According to DFT-PBEsol, hexagonal Cu3 Sn1 (P63/mmc) (+2% biaxial strain in the (0001) plane, other dimensions held) has a mean density of states in a window of roughly ±0.2 eV centred on EF of 0.292 states/eV per atom, a strain energy per atom of 8.678 meV/atom and a ⟨σ∥⟩ (tension positive) of 4.749 GPa. At the PET-OMat-S (machine-learned potential) level, zinc-blende cadmium sulfide (F-43m) (-0.5% biaxial strain in the (110) plane) shows an orientation-averaged phonon thermal conductivity at 300 K of 17.63 W m⁻¹ K⁻¹ and a mean phonon thermal conductivity κph at 300 K, excluding phonon-isotope scattering of 18.57 W m⁻¹ K⁻¹. In experiments on unstrained CdS (P63mc), the thermal conductivity is 20 W/(m K) (300 K, approximate). According to DFT-r2SCAN, tetragonal Al4 Ga1 N2 P3 (I-4m2) (-1.6% biaxial strain in the (001) plane) (remark: without LO-TO splitting) has a highest optical phonon frequency at Γ of 631 cm⁻¹. At the MS0 level, Rb3KNa4S4 (I4mm) shows a mean atomic volume of 27.2 Å3/atom.